First-principles data

HSE06 run on AlB2-type VB2 (P6/mmm), Cl atom occupying a B lattice site, 1 out of 16 finished: density of states within about 0.4 eV of the Fermi level = 0.278 states/eV per atom
HSE06 run on trigonal TaNbSi3C5 (P3m1), W atom occupying a Ta lattice site, 1 out of 4 finished: density of states within about 0.4 eV of the Fermi level = 0.245 states/eV per atom
PBEsol run on monoclinic SrMg4In8 (C2/m), neutral vacancy on the In sublattice (14-fold site), cell size N_atoms = 26 finished: density of states within about 0.4 eV of the Fermi level = 0.427 states/eV per atom
HSE06 run on mitrofanovite Pt3Te4 finished: density of states within about 0.4 eV of the Fermi level = 0.273 states/eV per atom
PBEsol run on tetragonal CrCo2Ga (P4/mmm), neutral vacancy on the Co sublattice, cell size N_atoms = 32 finished: density of states within about 0.4 eV of the Fermi level = 0.903 states/eV per atom
PBEsol run on Co4PtNiAl2 (C2/m), Ge substituting for Al, 1 in 8 finished: density of states within about 0.4 eV of the Fermi level = 1.122 states/eV per atom, spin polarisation near the Fermi level = -50.47 %, net spin moment of the cell = 21.48 μB, largest spin moment on one atom = 1.332 μB
HSE06 run on tetragonal RuCu4Al10 (I4/mmm), neutral vacancy on the Al sublattice (site 2 of 3), cell size N_atoms = 30 finished: density of states within about 0.4 eV of the Fermi level = 0.325 states/eV per atom
r2SCAN run on Ruddlesden-Popper Sr3Fe2O6 (I4/mmm) (remark: not the ground state) finished: density of states within about 0.4 eV of the Fermi level = 0.165 states/eV per atom, spin polarisation near the Fermi level = -50.41 %, largest spin moment on one atom = 3.730 μB